Calculated properties

Te4O6ClF3 (P1, #1) by rev-vdW-DF2 (remark: doubtful: the cell and its end members may not have kept one structure) => ΔH_mix relative to Te2O3F2 (P-1) and Te2O3Cl2 (P-1) 16.34 meV atom⁻¹
Te4O6Cl3F (P1) by HSE06+D3 (remark: doubtful: the cell and its end members may not have kept one structure) => ΔH_mix relative to Te2O3F2 (P-1) and Te2O3Cl2 (P-1) 11.01 meV atom⁻¹